Compound  Space group  System  Theory  Remark  Conduction-band effective mass [m₀]
HgPF6Br  P1  sheet, 2 layers  HSE06+D3  -  0.45
Hf2ZrSn2S10  Cm  sheet, 1 layer  rVV10  -  0.75
CsTiSe2  C2/c  -  r2SCAN meta-GGA  doubtful  1.82
ZnAlGaSe4  Imma  -  DFT-LDA  -  0.17
Ba3CaZn2N2Sb2  Pm  -  r2SCAN meta-GGA  -  0.79
BaPbSrCaTe4  P2/m  -  TPSS  doubtful  0.27
Tl2SnF2Br2Cl2  C2/m  -  DFT-LDA  -  0.75
K2HOCl  P21/m  -  TM  -  0.47
Ca7MgC16  Fmmm  -  DFT (PBEsol)  -  0.49
LuScS2Br2  Pmm2  -  r²SCAN+D3(BJ)  -  1.70
BSe  R3m  sheet, 1 layer thick  r²SCAN+D3(BJ)  doubtful  0.30
Pd2GeO6  C2/m  sheet, 1 layer thick  HSEsol  -  1.32
CaLaAgTe3  P21/m  -  HISS+SOC  -  0.36
Ba2MgSi2O7  P-421m  -  mBJ  -  0.57
YScIn4N6  C2/m  -  r2SCAN meta-GGA  -  0.13
La2GeI2  P-3m1  sheet, 1 layer thick  HSE06+D3(BJ)  -  0.27
Ag2AlGaS4  I-4  -  DFT (PBEsol)  -  0.18
SeO3  R-3c  -  r2SCAN meta-GGA  -  0.45
CsTl2H3F6  C2/m  -  HSE06 hybrid DFT  -  0.93
Ba2SiSe3S2  Cm  -  DFT (PBEsol)  -  1.43
Mn3Al3SiGe2  Fmm2  -  r2SCAN meta-GGA  -  1.02
Sr3CaZn4O8  Pm  -  r2SCAN meta-GGA  -  0.34
InAlS2  Ima2  -  DFT-LDA  doubtful  0.32
CsRb3Ca2H8  Amm2  -  DFT (PBEsol)  -  0.77